{"formula": "Si(100)-(2×1):Cl with one Cl on each dimer atom", "case": "etch step (*Si)2(*SiCl)GeCl + Cl2(g) → (*Si)2GeCl2 + *SiCl2 (Cl2 breaking the Ge-Si dimer bond; Ge in place of the reacting Si atom), 1.18 nm² cell", "xc": "RPBE//r2SCAN+rVV10", "remark": "r2SCAN+rVV10 missed its lab check on barriers; a lower path may exist; its electronic state is in doubt", "activation barrier relative to the adsorbed state [eV]": 1.90, "E_TS − E_separated reactants [eV]": 2.03, "activation energy of the reverse reaction [eV]": 1.77, "overall barrier height, max(E_j − E_i) for state j after state i [eV]": 2.03}
{"formula": "amorphous Si3N4 with 4.3 NH2 and 4.3 NH per nm²", "case": "reaction NH2* + aniline → NHPh* + NH3, 1.16 nm² cell", "xc": "rev-vdW-DF2//r2SCAN+rVV10", "remark": "r2SCAN+rVV10 missed its lab check on barriers; its edge-sharing tetrahedra may be unusually reactive; one patch of a glass that a learned potential made; the adsorbed and transition states count from slightly different forms of the surface; the slab has a lower form", "activation energy from the adsorbed state [eV]": 1.72}
{"formula": "bare Pt(111) facet", "case": "reaction Ru(dmbd)(CO)3 → Ru(dmbd)(CO)2* + CO* (dissociative adsorption; dmbd = 2,3-dimethylbutadiene), 1.07 nm² cell", "xc": "r2SCAN+rVV10", "remark": "this method missed its lab check on barriers; its electronic state is in doubt", "activation barrier relative to the adsorbed state [eV]": 0.09, "E_TS − E(separated reactants) [eV]": -3.00, "activation energy of the reverse reaction [eV]": 0.74}
{"formula": "Si0.5Ge0.5(100)-(2×1), with one H on each dimer atom", "case": "etch step (*Ge)2(*SiH)GeH + Cl2(g) → (*Ge)2GeHCl + *SiHCl (Cl2 breaking the Ge-Si dimer bond), 1.22 nm² cell", "xc": "rev-vdW-DF2//r2SCAN+rVV10", "remark": "r2SCAN+rVV10 missed its lab check on barriers; a lower path may exist; one random arrangement of the alloy", "activation barrier relative to the adsorbed state [eV]": 0.18, "E_TS − E_separated reactants [eV]": -0.08, "activation energy of the reverse reaction [eV]": 2.95, "overall barrier height, max(E_j − E_i) for state j after state i [eV]": 0.18}
{"formula": "SiO2(101) (α-cristobalite, 4.9 single silanols/nm²)", "case": "reaction O-H* + SiH3(NiPr2) → O-SiH2(NiPr2)* + H2 (first ligand exchange), 1.63 nm² cell", "xc": "RPBE//r2SCAN+rVV10", "remark": "r2SCAN+rVV10 missed its lab check on barriers", "energy barrier relative to the adsorbed reactants [eV]": 1.62, "barrier height measured from the separated reactants [eV]": 1.86, "reverse activation barrier E_a,r with respect to the adsorbed products [eV]": 2.30, "effective barrier with desorption included (largest climb from any state to a later one along the reaction path) [eV]": 1.86}
{"formula": "Cu2O(100) model of the Cu native oxide, with 5.6 bridging OH sites per nm²", "case": "reaction O-H* + MoO2Br2 → O-MoO2Br* + HBr, 1.43 nm² cell", "xc": "rev-vdW-DF2//r2SCAN+rVV10", "remark": "r2SCAN+rVV10 missed its lab check on barriers; an electron probably moves on adsorption; its electronic state is in doubt; the path was followed in a higher electronic state", "activation energy from the adsorbed state [eV]": 0.62}
{"formula": "clean GaSb (110) facet", "case": "reaction Al (adatom) + Ga (top layer) → Al (top layer) + Ga (adatom) (an adatom's exchange into the top layer), 1.58 nm² cell", "xc": "RPBE//r2SCAN+rVV10", "remark": "not checked against measurements; its electronic state is in doubt", "reaction barrier [eV]": 0.57, "E_a,rev (from an intermediate) [eV]": 1.01}
{"formula": "organosilica glass (SiCOH) with Si:CH3 = 3:1 (model composition Si30C10O55H30)", "case": "reaction Si-CH3 + NH3 → Si-NH2 + CH4 of one molecule with one Si-CH3 bond, at the bond with the lowest transition state found", "xc": "r2SCAN+rVV10", "remark": "barely checked against measurements; the glass is a bond-switching model; probably about 0.2 eV too low, to judge by coupled cluster on molecules", "ΔE‡ relative to the molecule's lowest minimum beside the bond [eV]": 1.90}
{"formula": "a-InGaZnO4 (6.9 OH/nm²)", "case": "reaction Ru(EtCp)2 → Ru(EtCp)* + EtCp* (Ru(EtCp)2 = bis(ethylcyclopentadienyl)ruthenium), 1.16 nm² cell", "xc": "rev-vdW-DF2//r2SCAN+rVV10", "remark": "r2SCAN+rVV10 missed its lab check on barriers; crowded by its periodic images; one patch of a glass that a learned potential made; the saddle covers only part of the step; the slab has a lower form", "activation energy from the adsorbed state [eV]": 2.33, "energy of the transition state with respect to the separated reactants [eV]": 1.25}
{"formula": "AlN(0001), with three F for every four top Al atoms", "case": "etch step *AlF + *N + HF(g) + H2O(g) → *AlF-F + *N-H + H2O(g) (HF splitting its H-F bond over AlF and N, with H2O as the proton's relay), at a site with one N that starts bonded to Al at 1.91, Al at 1.93, Al at 1.94 and Al at 1.95 Å, 1.00 nm² cell", "xc": "r2SCAN+rVV10", "remark": "not checked against measurements; a higher saddle may lie on the way; a lower path may exist; other bonds change too; the polar slab has an unscreened field; the saddle covers only a later part of the step", "activation barrier relative to the adsorbed reactants [eV]": 2.65, "energy of the transition state with respect to the infinitely separated reactants [eV]": -1.34}
{"formula": "Al2SiO5 glass", "case": "reaction Al-O + H2O → Al-OH + H-O of one molecule with one Al-O bond, at one 1.87 Å bond picked as typical, with the attacked Al bonded to 5 O, and the leaving O to 4 Al at angles of 84°, 123° and 138° to the bond", "xc": "r2SCAN+rVV10", "remark": "barely checked against measurements; a learned potential made the glass; other bonds change too; probably about 0.2 eV too low, to judge by coupled cluster on molecules; the search is unsure in glasses with a metal; the highest of 2 saddles; includes the molecule's move from another atom, where it may react more easily", "ΔE‡ relative to the molecule's lowest minimum beside the bond [eV]": 2.17}
{"formula": "bare monoclinic HfO2(001)", "case": "etch step (*F)3(*O)2(*OH)HfF → the surface without it + HfF4(g) (HfF4 leaving; once the site has reacted with 4 HF), 1.06 nm² cell", "xc": "RPBE//r2SCAN+rVV10", "remark": "not checked against measurements; it's only for a move to another site; the saddle may be that of another motion; the surface is metastable, as it has a lower form", "activation energy E_a [eV]": 0.09, "reverse barrier height referenced to the adsorbed products [eV]": 0.30, "overall activation energy with desorption included, taken as the largest climb from any state to a later one [eV]": 1.21}